Calculated properties

Au2Zn3Cu3 [Pmmm], 1 + 1 superlattice by PBEsol+D3(BJ) -> DOS near E$_F$ (about ±0.4 eV) 0.297 states/eV per atom
monoclinic ordered NiZr$_{0.5}$Ti$_{0.5}$ [C2/m], superlattice with 2/2 periodicity by optB88-vdW -> DOS near E$_F$ (about ±0.4 eV) 0.825 states/eV per atom
orthorhombic Zr$_4$Co$_4$NiPd [Pmmm], superlattice with 1/1 periodicity by GGA-PBEsol -> DOS near E$_F$ (about ±0.4 eV) 1.062 states/eV per atom
orthorhombic VNi$_3$ [Pmmn] by LAK -> DOS near E$_F$ (about ±0.4 eV) 0.813 states/eV per atom
monoclinic Ni$_4$In$_3$Sn$_3$ [P2/c], superlattice with 2/2 periodicity by BLYP -> DOS near E$_F$ (about ±0.4 eV) 0.417 states/eV per atom
orthorhombic AgNi [Cmmm] by r²SCAN -> DOS near E$_F$ (about ±0.4 eV) 0.829 states/eV per atom, spin polarization ratio near the Fermi energy -60.98 %, maximum site-projected spin moment 0.673 μ_B
cubic La$_2$AgPb [Fm$\bar{3}$m] by r²SCAN (remark: doubtful: the average over energy may be far from the value at the Fermi level itself, and can even change the other way) -> DOS near E$_F$ (about ±0.4 eV) 0.833 states/eV per atom
monoclinic In$_4$HgSeTe$_2$ [P2/m] by HSE -> DOS near E$_F$ (about ±0.4 eV) 0.323 states/eV per atom